Simulation summary

compound, space group, system, theory, result
C4O2Se4, P21/c, +0.75% biaxial strain in the (010) plane, HSE06+D3, largest O–ligand distance in the first coordination shell 1.201 Å; out-of-plane strain ε⊥ for the (010) orientation -0.287 %
NiCoSc6, "Pmmm, orthorhombic", uniaxial strain ε = +1.2% along [010], PBEsol, theoretical Eg 0.00 eV